DFT results

Formula, Space group, System, Theory, Remark, E_form [eV]
SrMgCu₁₀, Pmmm, "neutral copper vacancy (site 5 of 5), 24-atom simulation cell, with respect to the elemental phases", r2SCAN, -, 1.1
Sc₂PdAg, P4/mmm, "neutral scandium-on-silver antisite defect, 32-atom simulation cell, with respect to the elemental phases", OFR2, doubtful: it includes the strain energy of another functional's geometry, 1.2
Ta₂CuAl₅, P4/mmm, "neutral aluminum vacancy (next to 8 Al and 4 Ta), 32-atom simulation cell, with respect to the elemental phases", GAM, -, 4.2
ordered BaAg₂Sn₀.₅Ge₁.₅, P4̄m2, "neutral germanium interstitial, 30-atom simulation cell, with respect to the elemental phases", rev-vdW-DF2, doubtful: it includes the strain energy of another functional's geometry, 1.7
Ti₃VGeSi₇, P2, "neutral titanium vacancy (next to 2 Ge, 8 Si and 4 Ti), 36-atom simulation cell, with respect to the elemental phases", MACE-MPA-0 (machine-learned potential), -, 3.2
Sr₂Pt₄Si₃, C2, "neutral strontium-on-platinum antisite defect (4-fold site), 36-atom simulation cell, with respect to the elemental phases", r2SCAN+SOC, doubtful: it includes the strain energy of another functional's geometry, 2.3
double perovskite cesium sodium iron chloride, -, "neutral cesium interstitial, 30-atom simulation cell, with respect to the elemental phases", HSE06, doubtful: it includes the strain energy of another functional's geometry, 0.0
Zn₂Si₃O₈, C2/m, "neutral silicon-on-zinc antisite defect, 26-atom simulation cell, with respect to the elemental phases", optB88-vdW, doubtful: it includes the strain energy of another functional's geometry, 1.1
Li₆CuB₄O₁₀, P1, "neutral oxygen vacancy (site 9 of 10), 42-atom simulation cell, with respect to the elemental phases", BEEF-vdW, doubtful: it includes the strain energy of another functional's geometry, 4.9
Ta8Al, I4/mmm, "neutral Ta vacancy (next to 2 Al and 12 Ta), 27-atom cell, Al-rich", HSE06, doubtful: it includes the strain energy of another functional's geometry, 2.9
Ti₂Rh₆B, Fm3̄m, "neutral oxygen at an interstitial site, 36-atom simulation cell, with respect to the elemental phases", HSE06, doubtful: it includes the strain energy of another functional's geometry, 0.3
BaIr₄Ge₆, I4̄2m, "neutral germanium vacancy (site 2 of 2), 33-atom simulation cell, with respect to the elemental phases", SevenNet-0 (machine-learned potential), -, 0.6
Sn₃Ge₃Si, P1, "neutral germanium-on-tin antisite defect (site 1 of 6), 42-atom simulation cell, with respect to the elemental phases", PET-MAD-S 1.6 (machine-learned potential), -, 0.0
ScBiTe3, -, "neutral Sc-on-Bi antisite in a sheet, 35-atom cell, from the pure elements", PBEsol, -, -2.5
IrCuO₄, I4₁md, "neutral copper-on-iridium antisite defect, 24-atom simulation cell, with respect to the elemental phases", r2SCAN, -, 3.0
ordered ScAs₀.₅Sb₀.₅, P6₃/mmc, "neutral lithium at an interstitial site, 32-atom simulation cell, with respect to the elemental phases", PET-MAD-S 1.6 (machine-learned potential), -, -0.4
ordered Ge₀.₁₂₅Si₀.₈₇₅, P1, "neutral germanium interstitial, Si-rich environment, 32 atoms per supercell", PBEsol, doubtful, 3.2
In₅AlAs₂Sb₄, Pm, "neutral indium vacancy (site 4 of 5), 24-atom simulation cell, with respect to the elemental phases", PBEsol, doubtful, 2.8
AcOBr (actinium oxybromide), P4/nmm, "neutral bromine vacancy, 24-atom simulation cell, with respect to the elemental phases", LDA, doubtful: it includes the strain energy of another functional's geometry, 4.5
Y₃Sc₃In₂N₈, Pm, "neutral scandium interstitial, 32-atom simulation cell, with respect to the elemental phases", PET-OMat-S (machine-learned potential), -, 4.5
NbWCN, Cm, "neutral oxygen at an interstitial site, 24-atom simulation cell, with respect to the elemental phases", PBEsol, -, 3.2
Mo₃IrPtAl₃, R3, "neutral iridium vacancy, 32-atom simulation cell, with respect to the elemental phases", PET-MAD-S 1.6 (machine-learned potential), -, 3.3
ordered Ba₀.₅Sr₀.₅Al₂O₄, P3̄1m, "neutral strontium interstitial, 42-atom simulation cell, with respect to the elemental phases", HSE06, -, 5.6
Ag2CuAl, P2/m, "neutral C interstitial, 32-atom cell, from the pure elements", r2SCAN, -, 2.4
Ta₅B₂P, Fmmm, "neutral tantalum vacancy (4-fold site), 32-atom simulation cell, with respect to the elemental phases", r2SCAN, -, 3.0
Fe₅Ga₃, Cmmm, "neutral iron vacancy (site 1 of 3), Fe-rich environment, 32 atoms per supercell", PBEsol, -, 1.5
Mg₂CdTeO₆, R3, "neutral tellurium vacancy, 40-atom simulation cell, with respect to the elemental phases", TM, doubtful: it includes the strain energy of another functional's geometry, 12.2
V5O12, P1, "neutral Li interstitial, 34-atom cell, O-rich", PBEsol, -, -3.2
CdIn₂GeO₆, R3, "neutral neon at an interstitial site, 40-atom simulation cell, with respect to the elemental phases", HSE06, doubtful: it includes the strain energy of another functional's geometry, 2.5
Ti₂PdN, P6₃/mmc, "neutral palladium interstitial, 32-atom simulation cell, with respect to the elemental phases", SevenNet-l3i5 (machine-learned potential), -, 4.4
ordered Mg₀.₅Zn₀.₅La₂, P4/mmm, "neutral magnesium-on-zinc antisite defect, 24-atom simulation cell, with respect to the elemental phases", OFR2, doubtful: it includes the strain energy of another functional's geometry, 0.4
Cr₂Ir₉Ni, P4/mmm, "neutral nickel-on-chromium antisite defect, 48-atom simulation cell, with respect to the elemental phases", r2SCAN, doubtful, 1.3